Calculated properties

DFT-HSE06 predicts that the (101) surface of Ti5AuIn4 [P4/mmm] (11.7 Å film) has an average DOS within approximately ±0.2 eV of the Fermi level of 0.634 states/eV per atom.